DFT results

LaRu2Ge2 [I4/mmm] by PBEsol => formation energy -0.68 eV/atom
Fe$_{2}$Pt$_{3}$Ni$_{3}$ [P4mm, No. 99] by PET-OMat-S (machine-learned potential) => formation energy -0.15 eV/atom
InGa$_{5}$N$_{5}$Sb [P3m1, No. 156] by PBE => formation energy -0.29 eV/atom
WMoN$_{2}$F$_{2}$ [P-6m2, No. 187] by PBE+D3(BJ) => formation energy -0.20 eV/atom
MoNbS$_{3}$Se [Pm, No. 6] by r2SCAN+rVV10 => formation energy -1.10 eV/atom
K$_{5}$CuSe$_{3}$ [P-62m, No. 189] by PBEsol => formation energy -0.84 eV/atom
FePtNi [Imm2, No. 44] by LAK (remark: doubtful: it includes the strain energy of another functional's geometry) => formation energy -0.26 eV/atom
In$_{6}$GaN$_{2}$As$_{5}$ [R3m, No. 160] by PET-MAD-S 1.6 (machine-learned potential) => formation energy -0.14 eV/atom
defect chalcopyrite ZnGa$_{2}$Se$_{4}$ by PW91 => formation energy -0.68 eV/atom
ZnBeSeTe [P3m1, No. 156] by PBE => formation energy -0.55 eV/atom
HfSiGe$_{2}$ [Pm, No. 6] by r2SCAN+SOC (remark: doubtful: it includes the strain energy of another functional's geometry) => formation energy 0.10 eV/atom
C$_{5}$Si$_{9}$ [R3m, No. 160] by MACE-MPA-0 (machine-learned potential) => formation energy 0.07 eV/atom
SrCaTi$_{2}$O$_{6}$ [Fm-3m, No. 225] by PW91 => formation energy -3.39 eV/atom
Zr$_{3}$Hf [Pm-3m, No. 221] by PBEsol => formation energy 0.04 eV/atom
AgSbPCl [Amm2, No. 38] by LDA => formation energy -0.23 eV/atom
TaVN$_{2}$ [Pmm2, No. 25] by PET-MAD-S 1.6 (machine-learned potential) => formation energy -1.35 eV/atom